{"compound": "triply charged cation [Ti(NH₂OH)(H₂O)₅]³⁺ in water", "system": "octahedral, doublet, ligand bound by 1 O on N, protonated at amine N; ligand, in any protonation state: hydroxylamine", "method": "ωB97M-V/SMD//B3LYP-D4 with no outer waters", "energy of the highest occupied molecular orbital [eV]": -9.622, "energy of the lowest unoccupied molecular orbital (which may be diffuse) [eV]": 0.043, "solvation energy from a continuum solvent model [kJ/mol]": -1870.7, "dipole moment about the center of mass [D]": 5.99}
{"compound": "aqueous-phase [Ge(C₃H₂O₄)₂(OH)(H₂O)]−", "system": "octahedral, singlet, ligand bound by 4 carboxyl O; ligand, in any protonation state: malonate", "method": "ωB97M-V/SMD//B3LYP-D4 with no outer waters", "energy of the highest occupied molecular orbital [eV]": -10.238, "energy of the lowest unoccupied molecular orbital (which may be diffuse) [eV]": 0.705, "solvation energy from a continuum solvent model [kJ/mol]": -285.0, "dipole moment about the center of mass [D]": 7.55}
{"compound": "aqueous-phase [ScF₃(OH)(H₂O)₂]−", "system": "distorted octahedral, S = 0", "method": "ωB97M-V/SMD//B3LYP-D4 with no outer waters", "energy of the highest occupied molecular orbital [eV]": -10.265, "energy of the lowest unoccupied molecular orbital (which may be diffuse) [eV]": 0.659, "solvation energy from a continuum solvent model [kJ/mol]": -389.2, "dipole moment about the center of mass [D]": 14.69}
{"compound": "[Ca(SO₄)(H₂O)₇] species in an aqueous medium", "system": "square antiprismatic, singlet, ligand bound by 1 sulfuryl O; ligand, in any protonation state: sulfate", "method": "ωB97M-V/SMD//B3LYP-D4 with no outer waters", "energy of the highest occupied molecular orbital [eV]": -9.806, "energy of the lowest unoccupied molecular orbital (which may be diffuse) [eV]": 0.448, "solvation energy from a continuum solvent model [kJ/mol]": -324.3, "electric dipole moment [D]": 27.39}